First-principles data

formula	symmetry	case	lab value	theory	formation energy per atom [eV atom⁻¹]
HfVSi	Pnma	-	-	r2SCAN	-0.76
MgVMoO4	C2221	-	-	r2SCAN+U	-2.47
BeFe2O4	Fd-3m	-	-	r2SCAN	-1.87
Th2SbP2	P4/nmm	-	-	rev-vdW-DF2	-1.25
Na5TlO4	P21212	-	-	r2SCAN	-1.31
K3Li2Be6F17	R3	-	-	r2SCAN	-3.38
K15Pb2	I4/mmm	-	-	r2SCAN	-0.06
Co2As3S3	R3	-	-	r2SCAN	-0.28
La3AsTe2	P63/mmc	-	-	r2SCAN	-1.86
NaTcO(PO4)	Pna21	-	-	r2SCAN	-2.06
NaV4O10	P21/c	-	-	r2SCAN+U	-2.34
Cu2ZnGa2S5	C2221	treated as non-magnetic	-	r2SCAN	-0.76
Ni4GaAl2Si	P4/mmm	-	-	r2SCAN	-0.53
Zn(OH)2·2H2O	C2	-	-	r2SCAN+rVV10	-1.15
double perovskite Sr2YSbO6	-	-	-	PBE	-2.66
YFe3CoB	P6/mmm	-	-	r2SCAN	-0.17
MnAl	P4/mmm	treated as non-magnetic	MnAl (phase not stated): formation enthalpy = -43.4 kJ/mol	r2SCAN	0.17
Si2H4O(OH)Cl	P1	-	-	r2SCAN+D4	-0.99
S3O4Cl4	P1	-	-	rev-vdW-DF2	-0.69
CuPt-ordered GaAlAs2	-	-	-	r2SCAN	-0.54
FeF5	Cmcm	-	-	r2SCAN+U	-1.71
Mn3In2O8	C2/m	-	-	r2SCAN+U	-1.92
La2MnPdO6	P21/c	-	-	PBE	-2.28
GdMg2Cu3	P4/nmm	-	-	r2SCAN	-0.10
Li3Mg3As2P	P3m1	-	-	r2SCAN	-0.89
MnSi2O5	C2/c	-	-	r2SCAN+U	-2.79
BaZnGa	P6/mmm	-	-	r2SCAN	-0.38
S2N2	P21/c	-	formation enthalpy = 460.2 kJ/mol for S4N4	r2SCAN	0.73
KCr3S5	C2/m	-	-	r2SCAN	-1.14
PbNi3O6	P-1	-	-	r2SCAN+U	-0.89
K2TeBr4	P4/mmm	-	-	r2SCAN	-1.26
RbLi5As2	R-3m	-	-	r2SCAN	-0.70